Simulation summary

r2SCAN + Landauer transport predicts that the Cu/Cu via interface, fcc (001) on both sides, with 7 Cl atoms/nm² at the interface (bottom-to-top order, close-packed directions parallel) (remark: this method missed its lab check on sharp joins of pure metals; an idealized interface) has a specific resistance of 3.34 fΩ m², a R̄ of 78.8 % and a conductance per area from the Landauer formula of 0.2360 ×10¹⁵ S/m².

LAK + Landauer transport gives an hcp-Ru/rock-salt-TaN/hcp-Ru stack with (0001) electrodes and an 7-atomic-layer, N-terminated TaN(111) barrier (stack listed bottom to top, 4:3:4 surface unit cells, maximum strain 0.3%, twist between close-packed rows of successive crystals 30° then 30°) (remark: the same calculation in r2SCAN missed its lab check on sharp joins of pure metals; an idealized interface) a specific resistance of 3.68 fΩ m², a R̄ of 86.0 % and a conductance per area from the Landauer formula of 0.2337 ×10¹⁵ S/m².

r2SCAN + Landauer transport gives the fcc Cu/MnP-type PdSi interface with (111)/(010) orientation (lower crystal first, 24:4 ratio of surface cells, max. strain 1.4%, 5° between close-packed directions of adjacent crystals) (remark: this method missed its lab check on sharp joins of pure metals; an idealized interface) a specific resistance of 1.02 fΩ m², an average electron reflection coefficient, incident from the bottom Cu of 64.0 %, an averaged electron reflection probability from the overlying PdSi side of 17.6 % and a conductance per area from the Landauer formula of 0.4004 ×10¹⁵ S/m².

LAK + Landauer transport gives the Σ13 (510)[001] symmetric tilt grain boundary in bcc W (remark: the same calculation in r2SCAN missed its lab check) a specific resistance of 0.863 fΩ m², a R̄ of 40.1 % and a conductance per area from the Landauer formula of 0.4649 ×10¹⁵ S/m².